Calculations on a neutral iridium vacancy defect (VIr) (site 2 of 2) in Nb5Ir4Zn in No. 123 (40-atom cell) with DFT (PBEsol) yield a N(E) within ~0.4 eV of EF of 0.815 states/eV per atom.
With DFT (PBEsol), we obtain for Co substituting for Ni in Zr2Ni2Ag in P4/mbm (1 in 12) a N(E) within ~0.4 eV of EF of 0.763 states/eV per atom.
With DFT (PBEsol), we obtain for MnAl2 in Fddd a N(E) within ~0.4 eV of EF of 0.596 states/eV per atom, a spin polarization ratio near the Fermi energy of -58.38 % and a highest spin moment of any atom of 1.161 μB.
Calculations on a neutral magnesium-on-zinc antisite defect (MgZn) in Mg6ZnGa in No. 12 (32-atom cell) with HSE06 hybrid DFT yield a N(E) within ~0.4 eV of EF of 0.337 states/eV per atom.
Calculations on Zr2Se in P63/mmc with DFT (PBEsol) yield a N(E) within ~0.4 eV of EF of 0.598 states/eV per atom.
With DFT (PBEsol), we obtain for Ti2MoAlC2 in P63mc a N(E) within ~0.4 eV of EF of 0.346 states/eV per atom.
Calculations on cadmium replacing tin (CdSn) (9-fold site) in Ba3In2Sn3 in No. 63 (16.7% Cd) with HSE06 hybrid DFT yield a N(E) within ~0.4 eV of EF of 0.332 states/eV per atom.
Calculations on rhombohedral Sb in R-3m with optB86b-vdW (remark: doubtful) yield a N(E) within ~0.4 eV of EF of 0.148 states/eV per atom.
Calculations on vanadium replacing tungsten (site 2 of 3) in Ta3W3C2N4 in No. 156 (8.33% V) with r2SCAN+D3(BJ)+SOC yield a N(E) within ~0.4 eV of EF of 0.137 states/eV per atom.
Calculations on Ga5AlN2As4 in No. 8 with HSE06 hybrid DFT yield a N(E) within ~0.4 eV of EF of 0.016 states/eV per atom.
Calculations on iridium replacing silicon (IrSi) in Hf2Si (dihafnium silicide) in No. 140 (1 in 8) with WC yield a N(E) within ~0.4 eV of EF of 0.691 states/eV per atom.
Calculations on a neutral Mg-on-In antisite in Mg2InN in R-3m (28-atom cell) with DFT-LDA yield a N(E) within ~0.4 eV of EF of 0.247 states/eV per atom.
Calculations on sodium replacing iridium (NaIr) in IrO2 (iridium dioxide) in No. 136 (1 in 8) with HSE06 hybrid DFT yield a N(E) within ~0.4 eV of EF of 0.337 states/eV per atom.
With DFT-LDA, we obtain for VHf2SeS5 in No. 8 a N(E) within ~0.4 eV of EF of 0.410 states/eV per atom, a spin polarization ratio near the Fermi energy of 78.97 % and a highest spin moment of any atom of 1.061 μB.
With r2SCAN meta-GGA, we obtain for a neutral nitrogen vacancy defect (VN) (site 1 of 2) in ScHf5N6 in No. 12 (36-atom cell) a N(E) within ~0.4 eV of EF of 0.293 states/eV per atom.
With DFT (PBEsol), we obtain for Ga4NAs3 in Amm2 a N(E) within ~0.4 eV of EF of 0.153 states/eV per atom.
With MS0, we obtain for Ag2AuIn2Sb2 in No. 2 a N(E) within ~0.4 eV of EF of 0.346 states/eV per atom.
Calculations on Zr3AlC2 MAX phase in No. 194 with r2SCAN+SOC yield a N(E) within ~0.4 eV of EF of 0.271 states/eV per atom.
With vdW-DF-cx, we obtain for a neutral aluminum vacancy defect (VAl) in La3CuAl3Si2 in No. 157 (27-atom cell) a N(E) within ~0.4 eV of EF of 0.485 states/eV per atom.
With HSE12, we obtain for a neutral vanadium vacancy defect (Va_V) in VCuAl in No. 107 (27-atom cell) a N(E) within ~0.4 eV of EF of 0.240 states/eV per atom.
Calculations on lead replacing indium (PbIn) in Au4InBi in No. 63 (25% Pb) with HSE06 hybrid DFT (remark: doubtful) yield a N(E) within ~0.4 eV of EF of 0.273 states/eV per atom.
Calculations on WCo5PtAl in No. 38 with DFT (PBEsol) yield a N(E) within ~0.4 eV of EF of 1.184 states/eV per atom, a spin polarization ratio near the Fermi energy of -22.71 % and a highest spin moment of any atom of 0.732 μB.
With SOGGA, we obtain for a neutral carbon-on-nitrogen antisite defect (CN) in Nb2CN in No. 187 (32-atom cell) a N(E) within ~0.4 eV of EF of 0.416 states/eV per atom.
Calculations on a neutral Ca-on-Sb antisite (9-fold site) in CaCu6Sb4 in P3 (33-atom cell) with r2SCAN+SOC yield a N(E) within ~0.4 eV of EF of 0.345 states/eV per atom.